Calculations on ordered Mg0.75Zn0.25O (space group Cmmm, orthorhombic) with r2SCAN yield a mean atomic volume of 9.4 Å³/atom. Calculations on LiPtAuIn4 (space group P4/mmm, tetragonal) with phonons alone in PBEsol, at 300 K yield an electronic mean free path ℓ at room temperature of 14.8 nm. With r²SCAN+rVV10, we obtain for TlPb2BiTe4 (space group C2/m, monoclinic) a formation energy from the elements of -0.40 eV atom⁻¹. Calculations on Ir2ZnAl (space group P4/mmm) with PBEsol, harmonic yield an ω_max (PBEsol phonons) of 391 cm^-1, a most negative phonon frequency (PBEsol, 0 if no imaginary modes) of 0 cm^-1, a lowest Γ-point optical phonon frequency (PBEsol, negative if imaginary) of 111 cm^-1, a PBEsol zinc phonon band center of 202 cm^-1, a one-dimensional root mean square displacement of zinc atoms at 298 K (PBEsol) of 0.066 Å and a one-dimensional root mean square displacement of zinc atoms at 0 K (PBEsol) of 0.0376 Å. With PBEsol, we obtain for Mg2Ga2Al (space group P4/mbm, tetragonal) a mean atomic volume of 18.9 Å³/atom. Calculations on CdSn2Br6 (space group C2/m, monoclinic) with r²SCAN+rVV10 yield a calculated density of 5.23 g cm⁻³, an energy above the convex hull of competing phases of 2 meV per atom and a cohesive energy (E_coh) of 2.81 eV atom⁻¹. Calculations on KCuO2 (space group Cmcm, orthorhombic) with r²SCAN with independent particles and HSE06's gap, where absorption reaches 1 per μm (remark: by direct transitions alone, 0.56 eV above the indirect gap) yield a photon energy at which the absorption coefficient reaches 1 μm⁻¹ of 3.54 eV. With r²SCAN+rVV10, we obtain for NaBa2NH2 (space group P-3m1, trigonal) a mean atomic volume of 21.1 Å³/atom.